Within HSE06@PBE, a sheet of SnS2 (+1.2% biaxial strain in its plane) is found to have a theoretical electronic band gap of 2.46 eV. Bi3La6PTe2 in C2/m, no. 12 (lattice fixed to that of La6Bi3PSe2) was studied in DFT-LDA, where its theoretical electronic band gap equals 0.00 eV. Within optB88-vdW, In3PdIrHf3 in P-6, no. 174 (+2% isotropic strain within the (11-20) plane) is found to have a theoretical electronic band gap of 0.00 eV. Al2YLaO6 in P4/mmm, no. 123 was studied in GW (G0W0 from HSE06), where its theoretical electronic band gap equals 5.07 eV. Within HSE06 hybrid DFT, ordered Hg0.4Mg0.6S0.8Se0.2 in I-4m2, no. 119 is found to have a theoretical electronic band gap of 2.34 eV. Within GW (G0W0 from r²SCAN), Hg2Ag3CuSi2S8 in P1, no. 1 (at 1 GPa) is found to have a theoretical electronic band gap of 1.36 eV. AlInO3 in R3c, no. 161 (-1% isotropic strain within the (0001) plane) was studied in DD-r²SCANH, where its theoretical electronic band gap equals 5.50 eV. LuIBr in P21/m, no. 11 was studied in rVV10+SOC, where its theoretical electronic band gap equals 0.00 eV. Within PBE0@PBE, YCaNa3S4 in P-43m, no. 215 is found to have a theoretical electronic band gap of 4.82 eV. Within QSGW, Al2ScLaO6 in P-3m1, no. 164 is found to have a theoretical electronic band gap of 6.65 eV. Si2CN4 in Aea2, no. 41 (-3% isotropic strain within the (010) plane) was studied in HSE06 hybrid DFT, where its theoretical electronic band gap equals 5.79 eV. Within PBEsol0, In2ZnGeAs4 in I-42m, no. 121 is found to have a theoretical electronic band gap of 1.32 eV.